Simulation summary

With MS2, we obtain for FeW5 (space group P4/mmm) a net magnetization of 0.34 μB/atom. With r²SCAN+rVV10, we obtain for VHfN2 (space group I41/amd) (remark: not the ground state) a net magnetization of 0.56 μB/atom. Calculations on BiNiSc (space group F-43m) (constrained to the YNiBi lattice) with HSE06 yield a net magnetization of 0.00 μB/atom. Calculations on FeZnSe2 (space group P-4m2) with sX-LDA (remark: not the ground state) yield a net magnetization of 1.00 μB/atom. With PBEsol, we obtain for B2 VFe (biaxial ε_∥ = -1%, (001) plane) a net magnetization of 0.38 μB/atom. In experiments on unstrained VFe (CuZn type, Pm-3m), the saturation moment per atom is 0.49 μB (0 K, ordered state). Calculations on CsCl-type MnNi (uniaxial [110] strain of -0.8%) with HSE06 yield a net magnetization of 2.50 μB/atom. Calculations on Ba3CoO6 (space group C2/m) (on the lattice of Ba3IrO6) with optB86b-vdW yield a net magnetization of 0.30 μB/atom. With HSE06, we obtain for InCo2Hf (space group Fm-3m) a net magnetization of 0.78 μB/atom. Calculations on NiCr4AgS8 (space group F-43m) (constrained to the AgCr4NiSe8 lattice) with PBEsol (remark: doubtful) yield a net magnetization of 0.65 μB/atom. With r²SCAN, we obtain for hexagonal FeGe (space group P6/mmm) (-3.6% uniaxial strain along [1-100]) a net magnetization of 1.08 μB/atom. Experiment gives unstrained FeGe (B20, P213) a saturation moment per atom of 0.5 μB (bulk, field-saturated helimagnet). With mBEEF, we obtain for ZnPd2Ni (space group Fm-3m) a net magnetization of 0.24 μB/atom. With r²SCAN, we obtain for Ti2Te (space group P63/mmc) (constrained to the Pt2Te lattice) a net magnetization of 0.69 μB/atom.